{"formula": "amorphous gallium zinc oxide with an atomic Ga:Zn ratio of 1:2", "case": "metal with the most spin at an O vacancy (charge +1)", "xc": "LAK on r2SCAN geometries", "remark": "not checked against measurements; a learned potential made the glass; the isotropic part lacks core polarization; such forms are almost never the stable ones; some sites may ionize in a larger cell", "average ⁶⁹Ga A_iso over 21 sites where that is Ga [MHz]": 1766, "isotropic ⁶⁹Ga hyperfine coupling, lowest of 21 sites where that is Ga [MHz]": 788, "maximum ⁶⁹Ga A_iso over 21 sites where that is Ga [MHz]": 3832, "1σ of the ⁶⁹Ga Fermi-contact hyperfine coupling across 21 sites where that is Ga [MHz]": 702, "isotropic ⁶⁹Ga hyperfine coupling (mean over the 16 sites where it's bonded to 3 O) [MHz]": 1740}
{"formula": "amorphous gallium zinc oxide with an atomic Ga:Zn ratio of 1:1", "case": "Ga atom (neighbours O at 1.84, 1.85, 1.85 and 1.89 Å; nearest metal Zn at 3.19 Å; 4.93 Å from the defect) at an O vacancy holding one H (charge 0; as H on metal; the missing O was bonded to 1 Ga and 3 Zn; nearest metals Zn at 1.8 Å, Zn at 1.9 Å, Ga at 1.9 Å, Ga at 2.9 Å and Zn at 3.0 Å)", "xc": "HSE06 on r2SCAN geometries", "remark": "not checked against measurements; a learned potential made the glass; it may ionize in a larger cell; this method's Ga and In couplings were 30 to 70% too small in two measured radicals; the isotropic part lacks core polarization; this form is never the stable one in HSE06", "⁶⁹Ga isotropic HFC constant [MHz]": 161, "principal ⁶⁹Ga hyperfine coupling constant of smallest magnitude [MHz]": 156, "intermediate-magnitude principal value of the ⁶⁹Ga hyperfine tensor [MHz]": 157, "⁶⁹Ga hyperfine principal value (largest in magnitude) [MHz]": 168}
{"formula": "amorphous In-Ga-Zn-O (In:Ga:Zn = 1:3:6)", "case": "Ga atom (neighbours O at 1.83, 1.85, 1.87 and 1.97 Å; nearest metal In at 3.00 Å; 5.9 Å from the defect) at an O vacancy holding one H (charge 0; as H on metal; the missing O was bonded to 4 Zn; nearest metals Zn at 1.8 Å, Zn at 2.2 Å, Zn at 2.8 Å, Zn at 2.9 Å and In at 3.4 Å)", "xc": "LAK on r2SCAN geometries", "remark": "not checked against measurements; a learned potential made the glass; it may ionize in a larger cell; the isotropic part lacks core polarization; this form is never the stable one in HSE06", "⁶⁹Ga isotropic HFC constant [MHz]": 68.5, "principal ⁶⁹Ga hyperfine coupling constant of smallest magnitude [MHz]": 65.8, "intermediate-magnitude principal value of the ⁶⁹Ga hyperfine tensor [MHz]": 66.1, "⁶⁹Ga hyperfine principal value (largest in magnitude) [MHz]": 73.6}
{"formula": "amorphous gallium zinc oxide with an atomic Ga:Zn ratio of 5:1", "case": "Ga atom (neighbours O at 1.83, 1.85, 1.86 and 1.89 Å; nearest metal Zn at 3.12 Å; 2.65 Å from the defect) at interstitial H (charge 0; as unbonded H; nearest metals Zn at 2.4 Å, Ga at 2.6 Å, Ga at 2.7 Å, Ga at 2.7 Å and Ga at 2.8 Å)", "xc": "LAK on r2SCAN geometries", "remark": "a learned potential made the glass; the isotropic part lacks core polarization; this form is never the stable one in HSE06", "⁶⁹Ga isotropic HFC constant [MHz]": -38.5, "principal ⁶⁹Ga hyperfine coupling constant of smallest magnitude [MHz]": -37.0, "intermediate-magnitude principal value of the ⁶⁹Ga hyperfine tensor [MHz]": -38.4, "⁶⁹Ga hyperfine principal value (largest in magnitude) [MHz]": -40.1}
{"formula": "amorphous In-Ga-Zn-O (In:Ga:Zn = 1:3:2)", "case": "Ga atom (neighbours O at 1.84, 1.84 and 1.87 Å; nearest metal Zn at 2.79 Å; 1.93 Å from the defect) with the most spin in its sphere at an O vacancy with one H 3.9 Å away (charge 0; as H on metal; the missing O was bonded to 2 Ga and 1 Zn; the metals nearest to the vacant site are Zn at 1.4 Å, Ga at 1.9 Å, Ga at 2.3 Å, Zn at 3.1 Å and Zn at 3.7 Å)", "xc": "HSE06 on r2SCAN geometries", "remark": "not checked against measurements; a learned potential made the glass; this method's Ga and In couplings were 30 to 70% too small in two measured radicals; the isotropic part lacks core polarization; this form is never the stable one in HSE06", "⁶⁹Ga isotropic HFC constant [MHz]": 1448, "principal ⁶⁹Ga hyperfine coupling constant of smallest magnitude [MHz]": 1371, "intermediate-magnitude principal value of the ⁶⁹Ga hyperfine tensor [MHz]": 1374, "⁶⁹Ga hyperfine principal value (largest in magnitude) [MHz]": 1599}
{"formula": "amorphous In-Ga-Zn-O (In:Ga:Zn = 1:4:1)", "case": "Ga atom (neighbours O at 1.85, 1.86, 1.92 and 2.00 Å; nearest metal In at 3.15 Å; 2.06 Å from the defect) at an O vacancy (charge +1; the missing O was bonded to 3 Ga; nearest metals Ga at 1.8 Å, Ga at 2.1 Å, Ga at 3.0 Å, Zn at 3.1 Å and Ga at 3.5 Å)", "xc": "r²SCAN", "remark": "not checked against measurements; a learned potential made the glass; this method's Ga and In couplings were 30 to 70% too small in two measured radicals; the isotropic part lacks core polarization; this form is never the stable one in HSE06", "⁶⁹Ga isotropic HFC constant [MHz]": 231, "principal ⁶⁹Ga hyperfine coupling constant of smallest magnitude [MHz]": 220, "intermediate-magnitude principal value of the ⁶⁹Ga hyperfine tensor [MHz]": 223, "⁶⁹Ga hyperfine principal value (largest in magnitude) [MHz]": 251}